DFT results

ligand-transfer intermediate in the gas-phase reaction VOCl3 + AlI3 → VOCl2I + AlClI2, singlet, with both the reactant and the product bonds by ωB97X-D3(BJ) → distance between the Al and Cl atoms that become bonded in the reaction 2.23 Å, Al-Cl Mayer bond order (bond formed by the reaction) 0.75